one titanium atom on a free-standing, defect-free hexagonal BN monolayer | rev-vdW-DF2 on r2SCAN+rVV10 geometries (remark: not checked against measurements; assumes that the spin changes freely) | permeation barrier across the sheet, referenced to the landing site: 4.29 eV
gas-phase dissociation InCl2(SMe) → InCl(SMe) + Cl | r2SCAN-D4//ωB97X-D3(BJ) (remark: not checked against measurements) | bond dissociation energy (BDE) at 0 K: 3.71 eV
MoCl5 on 1 ML CH3-capped Si(111) (one CH3 atop each top Si), intact molecule, surface coverage 0.87 nm^-2 | r2SCAN+rVV10 (remark: the gap nearly closes, so it's sensitive to the cell and method) | minimum non-bonding separation of adsorbate Cl from surface H: 2.80 Å | largest change in Mo-Cl bond length on adsorption: 0.113 Å
h-BN-like bulk Al0.67Sc0.33N (layers kept flat) with 6.25% of the cations replaced by Mg and 2.08% of the N atoms removed for charge compensation, fully relaxed Al29Sc16Mg3N47 supercell, one special quasi-random structure | r2SCAN+rVV10 (remark: not checked against measurements) | energy relative to the wurtzite-type (B4) structure: 61.0 meV per formula unit
Al2SbAs (P-4m2, tetragonal), Mg interstitial defect, alloy with an ordered atomic arrangement | HSE06 hybrid DFT (remark: a lower state may be missing; spin-orbit coupling matters here, and is left out; a less sure level; may be too deep; a charge may not be stable; this method missed its lab check) | trap level Et − Ev (2+/+): 1.13 eV | trap depth Ec − Et (2+/+): 0.25 eV | trap level Et − Ev (+/0): 1.32 eV | trap depth Ec − Et (+/0): 0.05 eV
MgPt5As (P4/mmm), r2SCAN structure | HSE06 hybrid DFT | ρ₀λ product along a (constant mean free path approximation): 16.3 ×10⁻¹⁶ Ω m² | ρλ along the c axis at constant λ: 19.8 ×10⁻¹⁶ Ω m² | product of bulk resistivity and electron mean free path ρ0λ (constant λ, conductivity averaged over directions): 17.4 ×10⁻¹⁶ Ω m²
gaseous Zn(OAc)2⁻, doublet, anion of: bis(acetato)zinc | ωB97X-D3(BJ) | shortest centre–ligand Zn–O bond distance: 2.058 Å | max. central atom-ligand distance d(Zn-O): 2.513 Å | θ_min(O–Zn–O): 57 deg | θ_max(O–Zn–O): 137 deg
gaseous AlMe(OAc), name: (acetato)(methyl)aluminium | ωB97M-V//ωB97X-D3(BJ) (remark: not checked against measurements) | vertical ionization potential: 6.90 eV | adiabatic ionization energy (AIE): 5.80 eV | vertical first electron affinity: 0.49 eV | EA (adiabatic): 0.98 eV | anion vertical electron detachment energy (VEDE): 1.40 eV
Cu (Fm-3m, cubic), freestanding 0.62 nm thick membrane with (111) surface orientation, made, 3 atomic layers thick, top surface covered by an ordered fluorine overlayer at 9 atoms nm⁻², T = 300 K, current ∥ [1-21] | RPBE on rescaled r2SCAN geometries (remark: not checked against measurements) | conductance per unit width in the ballistic limit: 7.53 G₀/nm | ballistic conductance per unit cross-sectional area: 0.917 ×10¹⁵ S/m² | ballistic conductance per unit area relative to bulk: 0.855 | CRTA conductivity divided by the bulk value at identical τ: 0.660 | ballistic conductance ratio G/G_clean (same crystallographic direction): 0.821
Ru (P6_3/mmc, hexagonal), Cu_Ru at the (0001) I1 stacking fault | r2SCAN meta-GGA | copper Bader net charge at the nearest site to the fault plane: 0.07 e | nearest-neighbor distance of Cu on the site nearest the fault plane: 2.665 Å | QTAIM charge of Cu at a site remote from the fault: 0.07 e | nearest-neighbor distance of Cu far from the fault: 2.647 Å | V_rel (far from the fault): -1.2 Å3
amorphous Ga2O3, O atom (neighbours Ga at 1.79 Å (which has 4 O), Ga at 1.79 Å (4 O)), defect-free, quenched sample 2, 1 eV broadening, energy scale calibrated to ZnO's measured peak | LAK with a full core hole on r2SCAN geometries (remark: not checked against measurements; a learned potential made the glass) | O K-edge absorption intensity at the top of peak 1 of 3 (as a cross section): 1.19 Mb | O K-edge absorption cross section at the 2nd of 3 peaks: 0.59 Mb | O K-edge XANES peak cross-section (peak 3 of 3): 0.45 Mb
ZrSiO4 (I4_1/amd, tetragonal), Gd replacing Si | HSE06 hybrid DFT (remark: the carriers may be the host's own; a charge may not be stable; not checked against measurements) | most positive stable charge: 3 e